According to transition-state theory on r2SCAN+rVV10 (no better than guessing on published processes), the initial uptake of trichloro(cyclopentadienyl)hafnium after the inhibitor (dimethylamino)trimethylsilane (100 Pa; a layer with a one-molecule gap in each cell wherever it stays) on bare Cu(111) as against amorphous SiO2 with 4.1 × 10¹⁴ OH/cm² (precursor pressure of 10 Pa) (remark: this method missed its lab check on sticking probabilities; first steps on ideal surfaces, not a film's selectivity; one patch of a glass that a learned potential made; the limits are for a further step that takes 1 s or no time; the slab has a lower form; this approach missed its lab check on selectivity; uptake on SiO2 may be too high) has a lower bound on the orders of magnitude by which uptake is faster on Cu(111) than on SiO2 at 150 °C of 3.2, a lower bound on the orders of magnitude by which uptake is faster on Cu(111) than on SiO2 at 250 °C of 0.3, an upper bound of log_10(r_Cu(111)/r_SiO2), r = uptake rate, at 150 °C of 6.0 and an upper bound of log_10(r_Cu(111)/r_SiO2), r = uptake rate, at 250 °C of 6.0.